| crystal | symmetry | method | remark | result |
|---|---|---|---|---|
| LaVS4 | No. 88 | HSE06 | - | calculated band gap 1.60 eV |
| CuTePSe | No. 160 | PBEsol | - | volume 23.5 Å³/atom |
| TlSe-type In0.5Ga0.5Te | No. 140 | r²SCAN | - | lattice constant a 8.536 Å; lattice constant c 6.785 Å; density 5.908 g/cm³; mean distance to the nearest neighbour 2.838 Å; shortest distance from Te to its first shell of neighbours 2.653 Å; longest distance from Te to its first shell of neighbours 2.653 Å |
| ZrInAl2 | No. 123 | r2SCAN+rVV10 | doubtful: it includes the strain energy of another functional's geometry | formation energy -0.38 eV/atom |